First-principles data

| formula | system | method | remark | result |
|---|---|---|---|---|
| amorphous InGaZnO4 | O atom (bonded to 1 Ga and 3 Zn; 2.95 Å from the defect) at an O vacancy (charge 0; the missing O was bonded to 1 In, 1 Ga and 2 Zn; nearest metals Zn at 1.5 Å, Ga at 2.0 Å, Zn at 2.3 Å, In at 2.9 Å and Ga at 3.3 Å) | LAK on r2SCAN geometries | such values missed their lab check; a learned potential made the glass | nuclear quadrupole coupling constant C_Q of ¹⁷O 2.46 MHz |
| glassy SiO2 | reaction Si-O + HF → Si-F + H-O of one molecule with one Si-O bond, at one 1.65 Å bond picked for a low product, with the attacked Si bonded to 4 O, and the leaving O to 2 Si at an angle of 157° to the bond, in the product | r2SCAN+rVV10 | a learned potential made the glass | Bader effective charge of the Si being attacked 3.28 e; partial charge (Bader) on the leaving O -1.48 e; partial charge (Bader) on the molecule's F -0.85 e; Bader charge on the transferred H atom 0.67 e |
| hydroxylated monoclinic HfO2(-111) surface (2.3 terminal OH/nm², 2.3 bridging OH/nm²) | surface Hf atom (bonded to 6 O, and to Cl of the adsorbate; 1.6 Å below the adsorbate-free surface's top heavy atom) beside intact adsorbed MoO2Cl2, coverage 0.76 per nm² | HSE06 ΔSCF on r2SCAN+rVV10 geometries | its lab check passed, but had no case like this; less sure for a transition metal in a compound | Hf 4f7/2 BE shift from the substrate signal 0.20 eV |